Task: estimate the r2SCAN+rVV10 result for the ligand transfer Cl* + BBr3 → Br* + BClBr2, which hands Br to a top Ni atom (originally bonded to 5 Cl) on NiCl2(10-14) (1.44 nm² slab cell) (remark: the saddle may be that of another motion).
Answer: zero-point correction to the activation barrier (from the adsorbed state) -0.01 eV and zero-point correction to the transition-state energy (relative to the separated reactants) 0.01 eV

Q: What does r2SCAN+rVV10 give for the reaction Pb (adatom) + Ge (top layer) → Pb (top layer) + Ge (adatom) (an adatom's exchange into the top layer) on clean Ge(001)-2×1 (2.56 nm² cell)?
A: The zero-point correction to the activation barrier is 0.00 eV and the zero-point correction to the reaction energy is 0.00 eV.

Q: What does r2SCAN+rVV10 give for the reaction Ti(NMe2)4 → Ti(NMe2)3* + NMe2* (dissociative adsorption) on bare β-Si3N4(0001) (A_cell = 1.50 nm²)?
A: The zero-point correction to the activation barrier (from the adsorbed state) is -0.04 eV, the zero-point correction to the transition-state energy (relative to the separated reactants) is 0.05 eV and the zero-point correction to the adsorption energy before reaction is 0.09 eV.

Q: What does r2SCAN+rVV10 give for the reaction TiCl3* → TiCl2* + Cl* (further dissociation; following TiCl4 → TiCl3* + Cl*; the grafted Ti is bonded to two O of the surface) on wurtzite-structured ZnO(10-10) with no adsorbates (in-plane supercell area 1.34 nm²)?
A: The zero-point correction to the activation barrier is 0.00 eV and the zero-point correction to the reaction energy is 0.02 eV.

Q: What does r2SCAN+rVV10 give for the etch step (*Ge)SiH2F + HCl(g) → *GeH + SiH2ClF(g) (HCl breaking the last Si-Ge back bond) on Ge(111):H (1 H per top Ge) (A_cell = 1.25 nm²)?
A: The zero-point correction to the activation barrier (from the adsorbed state) is -0.04 eV, the zero-point correction to the transition-state energy (relative to the separated reactants) is -0.01 eV, the zero-point correction to the adsorption energy before reaction is 0.03 eV and the zero-point correction to the reaction energy (from the separated reactants to the separated products) is 0.05 eV.

Q: What does r2SCAN+rVV10 give for the reaction CH3* + H* → CH4(g) (recombinative desorption) at two bonded surface atoms (In-CH3 and N-H) on otherwise adsorbate-free InN(10-10) surface (in-plane supercell area 1.61 nm²)?
A: The zero-point correction to the activation barrier is -0.15 eV and the zero-point correction to the reaction energy (to the separated products) is -0.06 eV.

Task: estimate the r2SCAN+rVV10 result for the reaction Me* → CH2* + H* (ligand's decomposition on a metal; following CH4 → Me* + H) on bare W(110) facet (in-plane supercell area 1.13 nm²).
Answer: zero-point correction to the activation barrier -0.15 eV and zero-point correction to the reaction energy -0.13 eV

Q: What does r2SCAN+rVV10 give for the etch step *Al + *NH2 + HF(g) + NH3(g) → *Al-F + NH3(g) + NH3(g) (HF turning NH2 into NH3, with NH3 as the proton's relay) on AlN(10-10), with one NH2 on each top Al and one H on each top N (0.93 nm² cell) (remark: the saddle covers only a later part of the step)?
A: The zero-point correction to the activation barrier (from the start of the path) is 0.06 eV and the zero-point correction to the transition-state energy (relative to the separated reactants) is 0.23 eV.

Task: estimate the r2SCAN+rVV10 result for the reaction O-H* + O-Sn(OH)3* → (O)2Sn(OH)2* + H2O (condensation; following O-H* + SnCl4 → O-SnCl3* + HCl and then O-SnCl3* + H2O → O-SnCl2(OH)* + HCl and then O-SnCl2(OH)* + H2O → O-SnCl(OH)2* + HCl and then O-SnCl(OH)2* + H2O → O-Sn(OH)3* + HCl; the grafted Sn is bonded to one O and one OH of the surface) on amorphous SiO2 with 4.1 OH per nm² (1.45 nm² cell) (remark: one patch of a glass that a learned potential made).
Answer: zero-point correction to the activation barrier -0.07 eV and zero-point correction to the reaction energy (to the separated products) -0.11 eV

Task: estimate the r2SCAN+rVV10 result for the ligand transfer Cl* + CH3COOH → CH3COO* + HCl, which hands CH3COO to a top Mg atom (originally bonded to 5 Cl) on MgCl2(10-14) (1.56 nm² cell).
Answer: zero-point correction to the activation barrier (from the adsorbed state) -0.12 eV, zero-point correction to the transition-state energy (relative to the separated reactants) -0.07 eV, zero-point correction to the adsorption energy before reaction 0.05 eV and zero-point correction to the reaction energy (from the separated reactants to the separated products) -0.12 eV

Q: What does r2SCAN+rVV10 give for the reaction SiHCl3(g) → SiCl3* + H* (dissociative adsorption) at facing atoms of two dimer rows (bare Si and bare Si) on adsorbate-free Si(001)-(2 × 1) (A_cell = 2.36 nm²) (remark: a bare dimer is flat rather than buckled in some state)?
A: The zero-point correction to the activation barrier (from the adsorbed state) is -0.06 eV, the zero-point correction to the transition-state energy (relative to the separated reactants) is -0.05 eV, the zero-point correction to the adsorption energy before reaction is 0.00 eV and the zero-point correction to the reaction energy (from the separated reactants to the product) is 0.02 eV.

Q: What does r2SCAN+rVV10 give for the etch step CH2F2(g) → CH2 (on 2 O) + 2 F (each on 1 Ti), with the surface's Ti-O and Ti-O parted (CH2F2 breaking its C-F bond) on bare anatase TiO2(001) (1.28 nm² cell) (remark: the surface is metastable, as it has a lower form)?
A: The zero-point correction to the activation barrier (from the adsorbed state) is -0.03 eV, the zero-point correction to the transition-state energy (relative to the separated reactants) is 0.02 eV, the zero-point correction to the adsorption energy before reaction is 0.05 eV and the zero-point correction to the reaction energy (from the separated reactants to the product) is 0.06 eV.

Task: estimate the r2SCAN+rVV10 result for the reaction O-H* + Ta(NMe2)5 → O-Ta(NMe2)4* + HNMe2 (first ligand exchange) on hydroxylated bixbyite In2O3(111) with 3.4 bridging OH/nm² (in-plane supercell area 1.78 nm²).
Answer: zero-point correction to the activation barrier (from the adsorbed state) -0.07 eV, zero-point correction to the transition-state energy (relative to the separated reactants) -0.07 eV, zero-point correction to the adsorption energy before reaction 0.01 eV and zero-point correction to the reaction energy (from the separated reactants to the separated products) 0.00 eV

Task: estimate the r2SCAN+rVV10 result for the etch step CF3I(g) → CF3 (on 1 In) + I (on 1 As) (CF3I breaking its C-I bond) on InAs (110) surface, no adsorbates (1.57 nm² slab cell).
Answer: zero-point correction to the activation barrier (from the adsorbed state) -0.04 eV, zero-point correction to the transition-state energy (relative to the separated reactants) -0.03 eV, zero-point correction to the adsorption energy before reaction 0.01 eV and zero-point correction to the reaction energy (from the separated reactants to the product) -0.01 eV

Q: What does r2SCAN+rVV10 give for the etch step F2(g) → F (on a further Si) + F (on the site's neighbour Ge and a further Ge), with the surface's Ge-Ge parted (the first reaction of F2 near the Si-Ge back bond of (*Ge)2(*GeF)SiF) on (2×1)-reconstructed Si0.5Ge0.5(100) surface with each dimer atom terminated by one fluorine atom (at a site with one Si that starts bonded to F at 1.59, Ge at 2.38, Ge at 2.39 and Ge at 2.46 Å, 1.22 nm² cell) (remark: one random arrangement of the alloy)?
A: The zero-point correction to the activation barrier (from the adsorbed state) is -0.02 eV, the zero-point correction to the transition-state energy (relative to the separated reactants) is 0.01 eV, the zero-point correction to the adsorption energy before reaction is 0.03 eV and the zero-point correction to the reaction energy (from the separated reactants to the product) is 0.04 eV.

Task: estimate the r2SCAN+rVV10 result for the reaction AsH3(g) + CH3* → AsH2* + CH4(g) (exchange with a surface group; the molecule's H atom bonds to the surface group's C atom, and the rest of the molecule stays on the surface) at a surface Ga atom on otherwise adsorbate-free GaAs(110) surface (H bonded to a neighbouring As, A = 1.35 nm² per cell).
Answer: zero-point correction to the activation barrier (from the adsorbed state) -0.07 eV

Q: What does r2SCAN+rVV10 give for the reaction NH3 → NH2* + H* (dissociative adsorption) on bare Ag(111) facet (in-plane supercell area 1.15 nm²)?
A: The zero-point correction to the activation barrier (from the adsorbed state) is -0.26 eV, the zero-point correction to the transition-state energy (relative to the separated reactants) is -0.18 eV, the zero-point correction to the adsorption energy before reaction is 0.07 eV and the zero-point correction to the reaction energy (from the separated reactants to the product) is -0.11 eV.

Q: What does r2SCAN+rVV10 give for the reaction Si3H8(g) → Si2H5* + SiH3* (dissociative adsorption; Si2H5 goes to the Ge atom and SiH3 to the Sn atom) at neighbouring atoms of two dimers in one row (bare Ge and bare Sn) on otherwise hydrogen-covered germanium (001)-(2×1) surface (in-plane supercell area 2.56 nm²)?
A: The zero-point correction to the activation barrier (from the adsorbed state) is 0.01 eV, the zero-point correction to the transition-state energy (relative to the separated reactants) is 0.02 eV, the zero-point correction to the adsorption energy before reaction is 0.01 eV and the zero-point correction to the reaction energy (from the separated reactants to the product) is 0.05 eV.

Task: estimate the r2SCAN+rVV10 result for the etch step CCl4(g) → CCl3 (on 1 Sr) + Cl (on 2 Sr), where the CCl3 is held only through its Cl, with no bond from its C to the surface (CCl4 breaking its C-Cl bond) on bare tetragonal SrTiO3(001), SrO-ended (1.21 nm² cell) (remark: a structure isn't fully relaxed).
Answer: zero-point correction to the activation barrier (from the adsorbed state) -0.02 eV and zero-point correction to the transition-state energy (relative to the separated reactants) -0.01 eV

Q: What does r2SCAN+rVV10 give for the reaction O-H* + VO(OiPr)3 → O-VO(OiPr)2* + iPrOH (first ligand exchange) on hydroxylated monoclinic HfO2(-111), with 2.3 terminal OH and 2.3 bridging OH per nm² (1.31 nm² cell)?
A: The zero-point correction to the activation barrier (from the adsorbed state) is -0.05 eV, the zero-point correction to the transition-state energy (relative to the separated reactants) is -0.04 eV, the zero-point correction to the adsorption energy before reaction is 0.01 eV and the zero-point correction to the reaction energy (from the separated reactants to the separated products) is 0.02 eV.

Q: What does r2SCAN+rVV10 give for the etch step NF3(g) → F (on 1 Ru) + NF2 (on 1 Ru) (NF3 breaking its N-F bond) on RuO2 (110) surface, no adsorbates (1.18 nm² slab cell) (remark: r2SCAN+rVV10's magnetism here may be an artefact)?
A: The zero-point correction to the activation barrier (from the adsorbed state) is -0.04 eV, the zero-point correction to the transition-state energy (relative to the separated reactants) is 0.02 eV, the zero-point correction to the adsorption energy before reaction is 0.05 eV and the zero-point correction to the reaction energy (from the separated reactants to the product) is 0.05 eV.

Task: estimate the r2SCAN+rVV10 result for the etch step *Zn + *SH + HCl(g) + H2O(g) → *Zn-Cl + H2O(g) + H2S(g) (HCl turning SH into H2S, with H2O as the proton's relay) on zinc-blende ZnS(110), with one H2S for each top Zn, a third of them split into SH and H (1.22 nm² cell) (remark: the reference surface relaxed to a lower form).
Answer: zero-point correction to the activation barrier (from the adsorbed state) -0.01 eV, zero-point correction to the transition-state energy (relative to the separated reactants) 0.13 eV, zero-point correction to the co-adsorption energy of both molecules before reaction 0.13 eV and zero-point correction to the reaction energy (from the separated reactants to the separated products) 0.00 eV

Task: estimate the r2SCAN+rVV10 result for the reaction Sn (adatom) + Si (top layer) → Sn (top layer) + Si (adatom) (an adatom's exchange into the top layer) on clean Si0.5Ge0.5(001)-2×1, strained to the lattice of Si (−2.0%) (2.36 nm² cell) (remark: a structure isn't fully relaxed; one random arrangement of the alloy).
Answer: zero-point correction to the activation barrier -0.03 eV

Q: What does r2SCAN+rVV10 give for the reaction O-H* + WF6 → O-WF5* + HF (first ligand exchange) on amorphous Al2O3 with 7.2×10¹⁴ OH/cm² (in-plane supercell area 1.11 nm²) (remark: one patch of a glass that a learned potential made; other bonds change too)?
A: The zero-point correction to the activation barrier (from the adsorbed state) is -0.01 eV, the zero-point correction to the transition-state energy (relative to the separated reactants) is 0.05 eV, the zero-point correction to the adsorption energy before reaction is 0.06 eV and the zero-point correction to the reaction energy (from the separated reactants to the separated products) is -0.03 eV.